Calculated properties

1. zinc-blende CdS (110), 8.4 Å thick film: PBE ionization energy 6.0 eV; vs expt.: CdS (phase not stated): ionisation energy = 6.7 eV (single crystal, (110) face, 1x1 surface)
2. TiNbO₄ (100) (space group I4̄m2), 3.9 Å thick film: LDA density of states within about 0.2 eV of the Fermi level 0.391 states/eV per atom